## calcium and hafnium co-doped AlN, hexagonal BN-like polymorph with planarity enforced, 16.7% and 16.7% of cation sites respectively, Al₃₂Ca₈Hf₈N₄₈ SQS supercell, one configuration, coherent with wurtzite (0001) at +3% biaxial strain
r2SCAN+rVV10 results
effective number of nearest neighbors of N: 3.8
average bond length of N: 1.973 angstrom

## cation–anion co-doped tetragonal ZrO₂ (P42/nmc) with V on 6.25% of cation sites and N on 3.12% of anion sites, relaxed lattice parameters and positions (zero stress), one Zr₃₀V₂O₆₂N₂ SQS, no configurational averaging
r2SCAN+rVV10 results
effective number of nearest neighbors of N: 1.1
average bond length of N: 1.718 angstrom